crystal  case  method  remark  reaction energy per HCl taken up by the bare film (negative if exothermic) [eV]
a free-standing (101) film of 8 cation layers cut from polar orthorhombic (Pca21) ZrO2  polar axis c, with 1 HCl taken up on each face per 37 Å² cell, faces named by its polarization as cut  r2SCAN+rVV10  not checked against measurements; the film left that phase as it relaxed, and what it became depends on the search; the bare film is only metastable  -3.098